Simulation summary

With r2SCAN meta-GGA, we obtain for Ca₂ZrPbO₆ (R3, #146) an elastic constant C33 of 179.7 GPa, an elastic constant C44 of 66.33 GPa, a ν_H of 0.300, a v_L (polycrystal) of 6.279 km s⁻¹, a polycrystalline shear wave velocity of 3.356 km s⁻¹ and a Debye temperature derived from elastic moduli of 466.8 K.